{"compound": "a Si dangling bond (backed by three N) with P in place of the Si near the interface of Si3N4 on the polar faces of GaN", "system": "5.1 Å into the amorphous Si3N4 from interface 2, the N face, (000-1), of GaN against Si3N4", "method": "HSE06", "remark": "one site in one model; not checked against measurements", "passivation reaction energy (negative if exothermic) exchanging atoms with black P and Si (Fermi level at mid-gap of GaN) [eV]": -0.22}